Calculated properties

## GeSSe, nanosheet
HSE06@PBE results
remark: doubtful
E_vac − E_CBM: 5.65 eV

## Mn₂CoAgSb₂ (space group R3m), uniaxial [112̄0] strain of -3%
vdW-DF-C09 results
density of states N(E) averaged over approximately E_F ± 0.2 eV: 0.338 states/eV per atom
spin polarization P close to the Fermi level: 73.60 %
maximum local spin moment: 4.052 μ_B

## Sr2HfZrO6 (space group P4/mmm)
MACE-MPA-0 (machine-learned potential) results
volume per atom: 14.5 A^3/atom

## L10 FePd (space group P4/mmm)
DFT (PBEsol) results
volume per atom: 13.2 A^3/atom